Task: estimate the PBE result for C incorporated on the N sublattice (C(N)) in ferroelectric sodium nitrite (site fraction 1/8).
Answer: total spin moment per cell 1 μ_B and largest single-site spin moment (m_max) 0.533 μ_B

Task: estimate the r2SCAN result for a neutral missing Sc atom (v(Sc)) (site 1 of 3) in scandium aluminum nitride (Sc₂AlN₃) (P3̄m1) (48-atom simulation cell) (remark: doubtful: the moment doesn't fit the electron count, so bands are partly filled on this k-mesh).
Answer: total spin moment per cell 2.007 μ_B and largest single-site spin moment (m_max) 0.201 μ_B

Task: estimate the revPBE result for Ca incorporated on the Cs sublattice (Ca(Cs)) in CsCdF₃ (cesium cadmium fluoride) (R3̄m) (+3% biaxial strain in the (111) plane (indexed on the ordered cell), 1 in 8) (remark: doubtful).
Answer: total spin moment per cell 0.000 μ_B and largest single-site spin moment (m_max) 0.000 μ_B

Q: What does r2SCAN give for Sb incorporated on the S sublattice (Sb(S)) (next to 4 Zn) in ZnMgSSe (P3m1) (site fraction 1/12) (remark: doubtful: the moment doesn't fit the electron count, so bands are partly filled on this k-mesh)?
A: The total spin moment per cell is 0.778 μ_B and the largest single-site spin moment (m_max) is 0.154 μ_B.

Task: estimate the r²SCAN+rVV10 result for Mn incorporated on the Ru sublattice (Mn(Ru)) in RuGeS (Pmn2₁) (Mn doping level: 25%).
Answer: total spin moment per cell 2.94 μ_B and largest single-site spin moment (m_max) 3.114 μ_B

Task: estimate the PBEsol result for a neutral missing P atom (v(P)) (next to 3 Al and 1 In) in indium aluminum phosphide (In₂AlP₃) (P3m1) (24-atom simulation cell) (remark: doubtful: the moment doesn't fit the electron count, so bands are partly filled on this k-mesh).
Answer: total spin moment per cell 0.778 μ_B and largest single-site spin moment (m_max) 0.126 μ_B

Task: estimate the PBEsol result for K incorporated on the Cs sublattice (K(Cs)) in CsMnI₃ (cesium manganese iodide) (P6₃/mmc) (site fraction 1/6).
Answer: total spin moment per cell 0.000 μ_B and largest single-site spin moment (m_max) 4.337 μ_B

Q: What does r²SCAN+D4 give for N incorporated on the O sublattice (N(O)) in orthorhombic mercuric oxide (site fraction 1/16)?
A: The total spin moment per cell is 1 μ_B and the largest single-site spin moment (m_max) is 0.656 μ_B.

Q: What does PBE give for a neutral missing Ga atom (v(Ga)) (site 1 of 2) in gallium aluminum phosphide (Ga₂AlP₃) (P3m1) (24-atom simulation cell) (remark: doubtful: the moment doesn't fit the electron count, so bands are partly filled on this k-mesh)?
A: The total spin moment per cell is 0.826 μ_B and the largest single-site spin moment (m_max) is 0.177 μ_B.

Task: estimate the PBEsol+U result for Cr incorporated on the Mn sublattice (Cr(Mn)) in magnesium manganese oxide (MgMnO₂) (C2/m) (site fraction 1/8).
Answer: total spin moment per cell 1.001 μ_B and largest single-site spin moment (m_max) 4.595 μ_B

Q: What does LDA+U give for Bi incorporated on the Mo sublattice (Bi(Mo)) in MoSe₂ (molybdenum diselenide) (P6₃/mmc) ((0001)-oriented, in-plane biaxial strain of -3%, 1 of 8 sites doped) (remark: doubtful: the moment doesn't fit the electron count, so bands are partly filled on this k-mesh)?
A: The total spin moment per cell is 0.565 μ_B and the largest single-site spin moment (m_max) is 0.063 μ_B.

Q: What does rSCAN give for As incorporated on the S sublattice (As(S)) (site 5 of 5) in Zn₄Mg₂S₅Se (P3m1) (site fraction 1/15)?
A: The total spin moment per cell is 1 μ_B and the largest single-site spin moment (m_max) is 0.320 μ_B.